{"formula": "NiAu4Cu5", "sg": "P4/mmm, no. 123", "case": "(110) slab, 4.1 Å thick", "xc": "optPBE-vdW", "remark": "doubtful: it includes the strain energy of another functional's geometry", "surface energy γ [J m⁻²]": 1.25}
{"formula": "wurtzite-derived BeSiN2", "case": "(100) slab, 5.0 Å thick", "xc": "HSE06", "surface energy γ [J m⁻²]": 2.19}
{"formula": "MgHg2ZnTe4", "sg": "R3m, no. 160", "case": "(11-20) slab, 9.0 Å thick", "xc": "r2SCAN", "surface energy γ [J m⁻²]": 0.21}
{"formula": "In3SbTe2", "sg": "P-3m1, no. 164", "case": "(10-10) slab, 14.9 Å thick", "xc": "PET-OMat-S (machine-learned potential)", "surface energy γ [J m⁻²]": 0.32}
{"formula": "NiAuSn3", "sg": "P21/c", "case": "(001) surface, 8.4 Å film", "xc": "N12", "remark": "doubtful: it includes the strain energy of another functional's geometry", "surface energy γ [J m⁻²]": 0.57}
{"formula": "Pd3Au", "sg": "I4/mmm, no. 139", "case": "(100) slab, 3.9 Å thick", "xc": "r2SCAN", "surface energy γ [J m⁻²]": 1.64}
{"formula": "Ag2SnSe3", "sg": "Imm2", "case": "(010) surface, 18.9 Å film", "xc": "HSE06", "remark": "doubtful: it includes the strain energy of another functional's geometry", "surface energy γ [J m⁻²]": 0.15}
{"formula": "Pt3Cu", "sg": "R-3m, no. 166", "case": "(10-10) slab, 4.7 Å thick", "xc": "r2SCAN", "surface energy γ [J m⁻²]": 1.92}
{"formula": "Au3Al2", "sg": "R-3m, no. 166", "case": "(0001) slab, 10.3 Å thick", "xc": "r2SCAN+D4", "surface energy γ [J m⁻²]": 1.13}
{"formula": "BaIr8P4", "sg": "I4/m, no. 87", "case": "(110) slab, 14.6 Å thick", "xc": "PET-OMat-S (machine-learned potential)", "surface energy γ [J m⁻²]": 1.67}
{"formula": "RuPt", "sg": "P4/nmm", "case": "(110) surface, 5.7 Å film", "xc": "WC", "remark": "doubtful: it includes the strain energy of another functional's geometry", "surface energy γ [J m⁻²]": 3.01}
{"formula": "InGaF6", "sg": "R-3", "case": "(11-20) surface, 7.8 Å film", "xc": "HSE06", "surface energy γ [J m⁻²]": 0.71}
{"formula": "Sr3In4Ge2", "sg": "C2/m, no. 12", "case": "(010) slab, 9.2 Å thick", "xc": "WC", "remark": "doubtful: it includes the strain energy of another functional's geometry", "surface energy γ [J m⁻²]": 0.80}
{"formula": "NbRh", "sg": "P2/m, no. 10", "case": "(001) slab, 11.3 Å thick", "xc": "OFR2", "remark": "doubtful: it includes the strain energy of another functional's geometry", "surface energy γ [J m⁻²]": 2.25}
{"formula": "LaZnPO", "sg": "P4/nmm, no. 129", "case": "(101) slab, 3.6 Å thick", "xc": "r2SCAN+D3(BJ)", "remark": "doubtful: it includes the strain energy of another functional's geometry", "surface energy γ [J m⁻²]": 0.91}
{"formula": "Ba2IrO3", "sg": "Immm, no. 71", "case": "(010) slab, 8.0 Å thick", "xc": "PBEsol", "surface energy γ [J m⁻²]": 0.97}